YRuO4 (yttrium ruthenium oxide) (P21/c, No. 14) by DFT-r2SCAN → length of lattice vector a 7.472 Å, unit cell dimension b 5.240 Å, unit cell dimension c 7.348 Å, ρ 5.946 g/cm3, mean nearest-neighbour distance 1.969 Å, ∠(a, c) of the conventional cell 99.52 deg
AlGaNP (Pmc21, No. 26), substitutional S impurity at the N site (S_N), on 1 of 8 sublattice sites by DFT-r2SCAN → length of lattice vector a 3.613 Å, unit cell dimension b 6.085 Å, unit cell dimension c 5.737 Å, ⟨d_NN⟩ (dopant site, 4-fold coordination) 2.375 Å, change in average atomic volume 4.410 %
BeBaPH (P3m1, No. 156), substitutional Cu impurity at the Be site (Cu_Be), on 1 of 9 sublattice sites by DFT-r2SCAN → length of lattice vector a 4.039 Å, unit cell dimension c 4.969 Å, average distance from the impurity site to its closest neighbour 1.595 Å, change in average atomic volume 0.826 %
Y-Rh-In-Ga compound YRhInGa4 (P4/mmm, No. 123) by DFT-r2SCAN → length of lattice vector a 4.393 Å, unit cell dimension c 6.847 Å
Sr2WAgO6 (C2/m) by DFT-r2SCAN → length of lattice vector a 10.24 Å, unit cell dimension b 5.562 Å, unit cell dimension c 5.637 Å
MoSTe (P63mc, No. 186), substitutional N impurity at the S site (N_S), on 1 of 8 sublattice sites by r2SCAN+D3(BJ) → length of lattice vector a 3.336 Å, unit cell dimension c 13.04 Å, ⟨d_NN⟩ (dopant site, 3-fold coordination) 1.994 Å, change in average atomic volume -0.955 %
Cr-Rh compound CrRh3 (P-6m2, No. 187), substitutional Cu impurity at the Rh site (Cu_Rh) (next to 3 Cr and 9 Rh), on 1 of 27 sublattice sites by DFT-r2SCAN → length of lattice vector a 2.667 Å, unit cell dimension c 8.515 Å, ⟨d_NN⟩ (dopant site, 12-fold coordination) 2.642 Å, change in average atomic volume -0.360 %
CdMgSTe (I212121, No. 24) by DFT-r2SCAN → length of lattice vector a 6.147 Å, unit cell dimension b 6.155 Å, unit cell dimension c 12.19 Å
Cs2ZnPo2 (C2/c), Rb substituting for Cs, 1 in 12 by DFT-r2SCAN → length of lattice vector a 10.88 Å, unit cell dimension b 15.59 Å, unit cell dimension c 7.382 Å, ⟨d_NN⟩ (dopant site, 8-fold coordination) 3.887 Å, change in average atomic volume -0.760 %
AlGa5AsSb5 (P3m1, No. 156), substitutional Cd impurity at the Ga site (Cd_Ga) (site 2 of 5), on 1 of 15 sublattice sites by DFT-r2SCAN → length of lattice vector a 4.284 Å, unit cell dimension c 21.28 Å, ⟨d_NN⟩ (dopant site, 4-fold coordination) 2.752 Å, change in average atomic volume 0.754 %
CsGdS2 (cesium gadolinium sulfide) (R-3m, No. 166), substitutional Rb impurity at the Cs site (Rb_Cs), on 1 of 7 sublattice sites by DFT-PBEsol → length of lattice vector a 4.080 Å, unit cell dimension c 23.64 Å, ⟨d_NN⟩ (dopant site, 6-fold coordination) 3.399 Å, change in average atomic volume -0.658 %
Na3Bi (P-3c1), Si substituting for Bi, 1 in 6 by DFT-r2SCAN → length of lattice vector a 9.334 Å, unit cell dimension c 9.610 Å, ⟨d_NN⟩ (dopant site, 11-fold coordination) 3.299 Å, change in average atomic volume -1.915 %
Pd2AuSi4 (palladium gold silicide) (R-3m, No. 166) by DFT-r2SCAN → length of lattice vector a 3.882 Å, unit cell dimension c 26.32 Å
BiSb3Se4Te2 (Cm, No. 8) by r2SCAN+D3(BJ) → length of lattice vector a 7.185 Å, unit cell dimension b 12.43 Å, unit cell dimension c 19.83 Å
khatyrkite (CuAl2), substitutional Ta impurity at the Cu site (Ta_Cu), Ta doping level: 6.25% by DFT-r2SCAN → length of lattice vector a 6.061 Å, unit cell dimension c 4.805 Å, ⟨d_NN⟩ (dopant site, 10-fold coordination) 2.642 Å, change in average atomic volume 2.185 %
plutonium arsenide (Fm-3m, No. 225) by DFT-PBEsol → length of lattice vector a 5.761 Å, ρ 11.08 g/cm3, mean nearest-neighbour distance 2.881 Å, average nearest-neighbor distance around As (CN = 6) 2.881 Å [experimental value: a = 5.855 Å (NaCl type, X-ray diffraction), density 10.39 g/cm³ (NaCl type, X-ray density, X-ray diffraction)]